r2SCAN+rVV10 run on Pnma LaYO3(100) on Fm-3m Ni(110) (remark: this method missed its lab check) finished: film-normal component of the film material's bulk static dielectric tensor = 27.6, electronic contribution to the film material's bulk dielectric constant along the normal = 4.32